Calculated properties

At the r²SCAN+rVV10 level, polar orthorhombic (Pca21) ZrO2 ((011) orientation, +2% biaxial strain, uniform P reversal, SA pathway (O across the cation planes) via Pbcm) (remark: this method missed its lab check; real films switch at far lower fields) shows an Ec (intrinsic, max. path slope, forward) of 13.1 MV/cm and an intrinsic coercive field from the maximum slope of the switching path, backward of 13.1 MV/cm. According to PBEsol, TiO2:In,H (rutile, 1 In_Ti + 1 H_i in 16 f.u.) (most stable configuration found, fully relaxed cell, P1 symmetry, parent rutile axes a ≤ b, monodomain response at 0 K and fixed strain) (remark: the same calculation in r2SCAN+rVV10 missed its lab check; the rutile cell can't hold a distortion that may lower it; the cell is polar, so this may be a frozen ferroelectric's response; undoped rutile TiO2 comes out much too soft) has an average static permittivity ⟨εs⟩ of 240, a static k-value in the a direction of 156, a b-axis static dielectric constant of 195 and a static k value in the c direction of 368. At the RPBE//r²SCAN+rVV10 level, the etch step CHF3(g) → CHF (on 1 Ni) + 2 F (each on 1 Al) (CHF3 breaking its C-F bond) on bare (110) facet of NiAl (0.92 nm² supercell) (remark: not checked against measurements) shows a binding energy of the reactant on the surface before reaction (negative if bound) of 0.07 eV and an energy change from the separated reactants to the product of -0.60 eV. At the PBEsol on r²SCAN+rVV10 geometries level, a vacuum-separated ZrO2 (100) slab containing 6 cation planes and constructed from the non-centrosymmetric orthorhombic structure (space group Pca2_1) (polarization axis c, 1×2 in-plane supercell, no surface passivation, 1 Zr replaced by Be plus 1 O vacancy per 51 Å², substitution in the cation layer nearest the surface) (remark: not checked against measurements) shows a dopant solution energy per Be atom, wurtzite BeO consumed and monoclinic ZrO2 released of 0.250 eV per Be and a change in vacuum-level discontinuity on dopant incorporation (surface near the dopants minus remote surface) of 0.06 eV. According to r²SCAN molecular dynamics, the recoil ejection of H from the surface of initially bare W(110), then modified (added H: 1.2 per nm²) (kick along the outward normal to the H atom, which has 3 H-W bonds to the surface and is outermost, 0.85 nm² cell at 0 K) (remark: this method missed its lab check on differences between elements' cohesive energies; from the kinematics of one elastic head-on hit from behind, so not a sputtering threshold) has a minimum He projectile energy E_min for the threshold recoil of 4.96 eV, a minimum Ne projectile energy E_min for the threshold recoil of 17.6 eV, a minimum Ar projectile energy E_min for the threshold recoil of 33.2 eV, a minimum Kr projectile energy E_min for the threshold recoil of 67.9 eV, a minimum Xe projectile energy E_min for the threshold recoil of 105 eV and an electron energy Ee required to produce the threshold recoil in a head-on elastic collision of 1.47 keV. According to r²SCAN+rVV10, the reaction B-C + HBr → B-Br + H-C of one molecule with one B-C bond in amorphous SiBCN with 8% H (modelled as Si28B24N54C8H10) (at one 1.61 Å bond picked for a low transition state and for a low product, with the attacked B bonded to 2 N and 1 C, and the leaving C to 4 B at angles of 109°, 111° and 118° to the bond, with the molecule beside it, before it reacts) (remark: the glass is a bond-switching model) has a net Bader charge of the boron atom under attack of 2.15 e, a Bader charge on the leaving C atom of -2.47 e, an AIM charge on the bromine atom from the reactant molecule of -0.38 e and a Bader effective charge of the H atom that undergoes transfer of 0.28 e. According to BEEF-vdW on rev-vdW-DF2 geometries, an ordered monolayer of the phosphonic acid C12H27O3P (R-PO(OH)2 → RPO3H* + ½ H2, R = dodecyl) on bare Al(111) substrate (coverage 4.15 molecules nm⁻², 2 per surface cell) (remark: this kind of calculation missed its lab check; such changes were mostly too negative; a thicker slab binds a little more weakly) has an overlayer-induced change in work function ΔW of -1.62 eV. According to RPBE//rev-vdW-DF2, SiH2CH3/C54-TiSi2(111) (Si termination, N(CH3)2 precoverage 3.7 nm⁻²) (supercell area of 1.36 nm²) (remark: the same calculation in rev-vdW-DF2 missed its lab check on clean surfaces) has a ΔEf (vs. CH4(g), SiH4(g), H2(g)) of 1.27 eV and a change in adsorption energy relative to the clean surface (positive = weaker binding) of 0.93 eV. At the rev-vdW-DF2 level, the elementary step SiHCl3* → SiCl3* + H* on tetragonal WSi2(112) (Si termination) with CH3 pre-adsorbed at 4.8 per nm² (supercell area of 1.24 nm²) (remark: this method missed its lab check on clean surfaces' barriers; the layer rearranges into a higher form than its reference, and a lower one may exist) shows an activation energy from the adsorbed reactant of 1.53 eV and a TS energy vs. gas-phase reactant of 1.26 eV. According to RPBE on rescaled r²SCAN geometries, a freestanding 1.06-nm-thick (100)-oriented thin film of TiN (Fm-3m) (5 atomic layers thick, top surface covered by an ordered chlorine overlayer at 5.6 atoms nm⁻²) (remark: this method missed its lab check on elements' work functions) has an electron work function W, mean of the top and bottom sides of 4.17 eV. According to r2SCAN, cubic ZnS (F-43m) with a 6.25% Cl fraction on the S sublattice (1.6×10²¹ cm⁻³) (periodic charge-neutral doping, pristine r2SCAN lattice constants, SOC not included) (remark: not checked against measurements) has an EV(doped) − EV(undoped) with the host cores aligned of -0.112 eV, a spectral weight retained by the valence band edge of 94 %, a Cl share of the VB edge of 1.4 %, a change in CBM energy due to doping, with the host atom cores as reference of -0.151 eV, a CBM spectral weight of 99 % and a CBM weight on Cl of 2.8 %. At the r²SCAN on r²SCAN+rVV10 geometries level, a surface Si atom (bonded to 2 Co, and to 2 O of the adsorbate; 1.1 Å above the adsorbate-free surface's top heavy atom) beside reacted RuO4 (split into O3Ru (on Co and Si) and O (on Co and Si)) on CoSi2(111) (bare, Si-Co-Si termination) (at a coverage of 0.91/nm²) (remark: other products may be lower) shows a Si Bader charge (ground state) of 1.85 e and a Si Bader charge (core-hole state, incl. hole charge) of 1.53 e. At the r²SCAN with HSE06 band edges level, Co on In's site in InAlP2 (P-4m2) (remark: less sure for a partly filled d or f shell; a charge may not be stable; this method missed its lab check) shows a (-/2-) CTL above the VBM of 2.19 eV and a (-/2-) CTL below the CBM of 0.07 eV. According to PBEsol ΔSCF on r²SCAN+rVV10 geometries, a surface O atom (bonded to 2 La, and to C of the adsorbate; 1.6 Å above the adsorbate-free surface's top heavy atom) beside reacted hexafluorobutadiene (split into 3 × F (on La) and C4F3 (on La and O)) on bare hexagonal La2O3(0001) (coverage 0.83 per nm²) (remark: its lab check passed, but had no case like this; the substrate's O line converged slowly; other products may be lower; a little less sure, as it converged slowly) has an O 1s binding energy shift relative to the substrate peak of 4.32 eV. According to rev-vdW-DF2//r²SCAN+rVV10, the ligand transfer F* + AlCl(CH3)2 → Cl* + AlF(CH3)2, which hands Cl to a top Sn atom (originally bonded to 5 O and 1 F) on fluorine-terminated rutile SnO2(110) at 9.3 F nm⁻² (1.29 nm² supercell) (remark: not checked against measurements; its electronic state is in doubt; sensitive to the slab's thickness) has a binding energy of the reactant on the surface before reaction (negative if bound) of -1.74 eV. At the PBEsol ΔSCF on r²SCAN geometries level, the Be_Ga–S_O complex in beta-Ga2O3 (charge +1, on the Ga site with 4 O at 1.84 to 1.87 Å and the O site with 3 Ga at 1.84 to 1.94 Å, atom: Be with 3 O at 1.60 to 1.65 Å and 1 S at 2.14 Å, part of the defect) (remark: such values missed their lab check, which had only other elements) shows a Be 1s core-level binding energy shift relative to substitutional Be on the Ga site in charge state -1 of 0.45 eV. At the r2SCAN level, an O atom (bonded to 3 Ga and 1 Zn at 1.88 to 2.18 Å) in amorphous Ga-Zn mixed oxide with a molar Ga-to-Zn ratio of 1:1 (quenched, defect-free, sample ID 6) (remark: such values missed their lab check; a learned potential made the glass) shows a ¹⁷O NMR quadrupolar coupling parameter C_Q of 3.65 MHz and an EFG asymmetry parameter η of 0.65. According to binary-encounter-Bethe (BEB) theory on G0W0 levels//ωB97X-D3(BJ), gaseous BCl2(hfac) (name: dichloro(hexafluoroacetylacetonato)borane) (remark: not checked against measurements) has a total EI cross section (12 eV) of 0.209 Å², a total EI cross section (15 eV) of 1.83 Å², a total EI cross section (20 eV) of 5.72 Å², a total EI cross section (30 eV) of 13.4 Å², a total EI cross section (50 eV) of 21.5 Å² and a total EI cross section (70 eV) of 24.3 Å². According to HSE06 on r²SCAN geometries, an In atom (bonded to 6 O; 3.67 Å from the defect) at an O vacancy (charge 0; the missing O was bonded to 1 In and 2 Zn; nearest metals Zn at 1.6 Å, Zn at 1.6 Å, In at 1.8 Å, In at 3.1 Å and In at 3.6 Å) in amorphous In-Zn oxide (In:Zn = 5:1) (remark: such values missed their lab check, which had only other elements; a learned potential made the glass) has a nuclear quadrupole interaction constant C_Q(¹¹⁵In) of -333 MHz. According to r²SCAN+rVV10, the band of the bend of CH bonded to two C (mixed with the C-C stretch of CH bonded to two C; the 2nd highest in wavenumber of 9 such; one mode per cell) at the reacting site after the step Si-H* + SiPh(OMe)3 → Si-SiPh(OMe)2* + MeOH on 2×1-reconstructed (100) face of silicon with one hydrogen atom chemisorbed on every dimer atom (1.2 nm² surface cell) (remark: the product may have lower forms) has a harmonic normal-mode frequency of 1457 cm-1. At the PBEsol level, lead at the Σ5 (210)[001] symmetric tilt grain boundary in bcc molybdenum (areal solute density 1/0.89 nm⁻²) (remark: only its sign in r2SCAN was checked against measurements) shows a Rice-Wang change in cleavage work per impurity atom (negative when embrittling), impurity at its minimum-energy site on either cleaved surface of -2.76 eV. At the LAK ΔSCF on r²SCAN geometries level, an O atom (of a hydroxyl; neighbours Ga at 1.95 Å (which has 4 O), Zn at 2.00 Å (5 O), Zn at 2.22 Å (4 O); H at 1.003 Å; 1.0 Å from the defect) at interstitial H (charge +1; as a hydroxyl; nearest metals Ga at 2.3 Å, Zn at 2.4 Å, Zn at 2.5 Å, Zn at 2.7 Å and Ga at 2.9 Å) in amorphous mixed oxide of indium, gallium and zinc in the atomic proportions 1:3:2 (remark: a learned potential made the glass; includes a lasting rearrangement of the glass; without the cell's charged background, about 0.2 eV higher per unit of positive charge) shows a XPS chemical shift ΔEb of the O 1s level relative to its mean in the defect-free film of 1.79 eV. According to r2SCAN, a Zn atom (bonded to 4 O; 3.69 Å from the defect) (the higher in coupling of 2 such) at an O vacancy (charge 0; the missing O was bonded to 1 In and 3 Zn; nearest metals Zn at 1.5 Å, In at 1.9 Å, Zn at 2.3 Å, Zn at 2.5 Å and Zn at 3.7 Å) in amorphous mixed oxide of indium, gallium and zinc in the atomic proportions 2:1:2 (remark: such values missed their lab check; a learned potential made the glass) has a ⁶⁷Zn quadrupole coupling C_Q (eQV_zz/h) of 11.9 MHz and an EFG asymmetry parameter η of 0.59. According to DD-PBE0 on HSE06 geometries, Ta on Ti's site in rutile TiO2 (P42/mnm) (charge 0, spin 1/2, about C2v symmetry, nucleus: Ti with 6 O at 1.86 to 2.03 Å, 2.86 Å from the atom with the most spin, the lower in isotropic coupling's size of 2 such) (remark: hardly checked against measurements for such a metal; the defect's images may have set the spin's place; much of the isotropic part may be the PAW potential's error; the orbital term is left out, and may be large) has an A_iso(⁴⁷Ti) of 3.09 MHz. At the rev-vdW-DF2 level, the band of the bend of OH bonded to Si (mixed with the Si-O stretch of OH bonded to Si; motion of the slab's own bonds; the higher in wavenumber of 2 such; one mode per cell) at the reacting site after the step Hf-O-H* + TiCl4 → Hf-O-TiCl3* + HCl (earlier: HfCl4 binds at O-H and loses Cl as HCl, then H2O replaces the grafted group's Cl with OH, releasing HCl (three times)) on OH-terminated α-cristobalite SiO2(101) with 4.9 single Si-OH groups per nm² (1.6 nm² surface cell) (remark: not checked against measurements; the product may have lower forms) shows an IR intensity per cell from the dynamic dipole normal to the surface of 24 km/mol. According to DD-PBE0 on r²SCAN geometries, an isolated Y atom dissolved in a-SiO2 (OH:Si = 1:6) (charge state 0, averaged over the lowest-energy site in each cell) (remark: not checked against measurements; the glass is a bond-switching model) has a solution energy with a gas-phase Y atom as reference of -5.06 eV. According to r2SCAN, P21/c HfO2 with 3.12% of the cations replaced by Ba and 3.12% by Mo (zero pressure, one Hf30BaMoO64 SQS) (remark: not checked against measurements) has a ΔE vs. Pca2_1 of -44.9 meV per formula unit. According to HSE06, N on O's site with added H near the interface of amorphous Al2O3 on β-Ga2O3(-201) (3.3 Å into the β-Ga2O3 from interface 1) (remark: one site in one model; includes a wider rearrangement of the stack; an unsure charge correction; the passivant doesn't stay bonded at the defect; not checked against measurements) has an Eb(H) at constant q = +5 (vs. free H atom, Eb > 0 means bound) of 4.09 eV and a binding energy (positive if bound) relative to a free H atom (Fermi level at the VBM of β-Ga2O3) of 4.43 eV. According to r²SCAN+rVV10 on rescaled rev-vdW-DF2 geometries, inward migration of atomic oxygen at the (0001) surface of ruthenium (O coverage 10.5 nm⁻² (6 per cell), least strongly bound atom, lowest-energy subsurface site at depth ≤ 2.15 Å → lowest-energy site at depth 2.15–4.3 Å, others stay on the surface) (remark: not checked against measurements) has an overall activation barrier Ea (not ZPE-corrected) of 2.24 eV. At the PBEsol on rescaled RPBE geometries level, the B–vacancy complex in Fe (Im-3m) (spin-polarized (FM), CN(B–Fe) = 14, incl. vacancy formation energy, B reference: α-rhombohedral B) (remark: not checked against measurements) shows an E_sol (no ZPE) of 0.62 eV. At the DD-PBE0 on HSE06 geometries level, Si on Hf's site next to a vacancy of O in HfO2 (Pca21) (charge +1, spin 1/2, on the O site with 4 Hf at a mean 2.18 Å, about C1 symmetry, nucleus: Hf with 6 O at 2.02 to 2.26 Å, with the most spin) (remark: the electron may be partly the host's own) shows a spin density integrated over the atom's Voronoi cell of 0.296 electrons. According to transition-state theory with Eckart tunneling on PW6B95-D3(BJ)//ωB97X-D3(BJ), the gas-phase abstraction Rh(EtCp)(chd) + CH3 → Rh(cyclo[C(CH2CH2)CHCHCHCH])(chd) + CH4 (chd: 1,3-cyclohexadiene) (remark: not checked against measurements) has a log₁₀ of the rate coefficient in cm³ molecule⁻¹ s⁻¹ at 100 °C in the high-pressure limit of -18.8, a log₁₀ of the rate coefficient in cm³ molecule⁻¹ s⁻¹ at 200 °C in the high-pressure limit of -17.9, a log₁₀ of the rate coefficient in cm³ molecule⁻¹ s⁻¹ at 300 °C in the high-pressure limit of -17.2 and a log₁₀ of the rate coefficient in cm³ molecule⁻¹ s⁻¹ at 400 °C in the high-pressure limit of -16.6.